First-principles data

| compound | space group | case | method | remark | result |
|---|---|---|---|---|---|
| zinc-blende CdS | F-43m | biaxial ε∥ = -0.75%, (111) plane | DFT-PBEsol | - | energy relative to the unstrained cell 1.039 meV/atom; mean in-plane stress, positive in tension -0.760 GPa |
| ordered W0.5Mo0.5O3 | I4/mmm | biaxial ε∥ = +1.5%, (100) plane | DFT-PBEsol | - | energy relative to the unstrained cell 6.380 meV/atom; mean in-plane stress, positive in tension 5.235 GPa |
| GeSi2 | Cm | +2% uniaxial strain along [010], other dimensions held | PET-OMAD-S (machine-learned potential) | - | energy relative to the unstrained cell 3.796 meV/atom; uniaxial stress, positive in tension 2.858 GPa |
| 2H-SiC | P63mc | +1.5% biaxial strain in the (0001) plane | Vashishta (force field) | - | energy relative to the unstrained cell 6.141 meV/atom; mean in-plane stress, positive in tension 6.264 GPa |
| HfGeO4 | Cmmm | biaxial ε∥ = -0.8%, (010) plane | DFT-PBEsol | - | energy relative to the unstrained cell 3.276 meV/atom; mean in-plane stress, positive in tension -5.615 GPa |
| ReCl6 | R-3 | under uniaxial strain of -1% in the [0001] direction | DFT (LDA) | doubtful | energy relative to the unstrained cell 0.375 meV/atom; uniaxial stress, positive in tension -0.575 GPa |
| AlCuC2O6 | R-3 | biaxial ε∥ = +0.75%, (0001) plane | MACE-MPA-0 (machine-learned potential) | - | energy relative to the unstrained cell 0.875 meV/atom; mean in-plane stress, positive in tension 1.901 GPa |
| Ga2In2AsSb3 | Pm | -3% biaxial strain in the (100) plane, other dimensions held | PET-OMat-S+D3(BJ) (machine-learned potential) | - | energy relative to the unstrained cell 21.30 meV/atom; mean in-plane stress, positive in tension -4.024 GPa |
| α-Sn2P2O7 | - | biaxial ε∥ = +3%, (001) plane | PET-OMat-S (machine-learned potential) | - | energy relative to the unstrained cell 4.630 meV/atom; mean in-plane stress, positive in tension 1.309 GPa |
| ordered In0.75Ga0.25Se | P3m1 | biaxial ε∥ = +1%, (10-10) plane | PBE+D3(BJ) | - | energy relative to the unstrained cell 0.929 meV/atom; mean in-plane stress, positive in tension 0.524 GPa |
| ferroelectric orthorhombic ZrO2 | - | under uniaxial strain of +0.75% in the [001] direction | rigid-ion Morse (force field) | - | energy relative to the unstrained cell 0.854 meV/atom; uniaxial stress, positive in tension 3.204 GPa |
| AlCu | R-3m | +2.4% biaxial strain in the (10-10) plane, other dimensions held | PET-MAD-S 1.6 (machine-learned potential) | - | energy relative to the unstrained cell 11.68 meV/atom; mean in-plane stress, positive in tension 5.518 GPa |
| ordered InP0.4Sb0.6 | Imm2 | uniaxial ε_[010] = +2%, ε⊥ = 0 | DFT (LDA) | - | energy relative to the unstrained cell 3.458 meV/atom; uniaxial stress, positive in tension 1.810 GPa |
| ZnCdSeTe | Pm | +2% (001) biaxial strain, out-of-plane dimension fixed | PET-MAD-S 1.6+D3(BJ) (machine-learned potential) | - | energy relative to the unstrained cell 7.289 meV/atom; mean in-plane stress, positive in tension 1.992 GPa |
| ordered W0.75Mo0.25Se2 | Imm2 | biaxial ε∥ = -1.6%, (010) plane | GFN1-xTB (tight binding) | - | energy relative to the unstrained cell 5.891 meV/atom; mean in-plane stress, positive in tension -3.200 GPa |
| Si8C7Ge | Pm | +1% (001) biaxial strain, out-of-plane dimension fixed | PET-OMAD-S (machine-learned potential) | - | energy relative to the unstrained cell 3.410 meV/atom; mean in-plane stress, positive in tension 4.630 GPa |
| WTiLi2O6 | R3 | under uniaxial strain of -1.5% in the [0001] direction | PET-OMAD-S (machine-learned potential) | - | energy relative to the unstrained cell 1.404 meV/atom; uniaxial stress, positive in tension -3.018 GPa |
| BaSrIrO4 | I4mm | -1% biaxial strain in the (001) plane | SevenNet-0 (machine-learned potential) | - | energy relative to the unstrained cell 1.717 meV/atom; mean in-plane stress, positive in tension -1.910 GPa |
| TaSiCSn | Pmm2 | biaxial ε∥ = -0.8%, (001) plane | DFT-PBE | doubtful | energy relative to the unstrained cell 1.454 meV/atom |
| AlGa2Sb3 | P3m1 | biaxial ε∥ = +0.8%, (0001) plane | PET-OMAD-S (machine-learned potential) | - | energy relative to the unstrained cell 1.203 meV/atom; mean in-plane stress, positive in tension 0.838 GPa |
| GeSiC2 | P-6m2 | -0.75% biaxial strain in the (0001) plane | PBE+D3(BJ) | - | energy relative to the unstrained cell 3.377 meV/atom; mean in-plane stress, positive in tension -5.002 GPa |
| ZnHgSeTe | Pmm2 | +1.5% biaxial strain in the (001) plane | PET-MAD-S 1.6+D3(BJ) (machine-learned potential) | - | energy relative to the unstrained cell 1.936 meV/atom; mean in-plane stress, positive in tension 0.723 GPa |
| Bi4O4TeSe | Cmmm | under uniaxial strain of +2% in the [010] direction | MACE-MPA-0 (machine-learned potential) | - | energy relative to the unstrained cell 2.006 meV/atom; uniaxial stress, positive in tension 1.607 GPa |
| ordered Sn0.875Ge0.125 | P-43m | +1.5% (110) biaxial strain, out-of-plane dimension fixed | GFN1-xTB (tight binding) | - | energy relative to the unstrained cell 6.317 meV/atom; mean in-plane stress, positive in tension 1.937 GPa |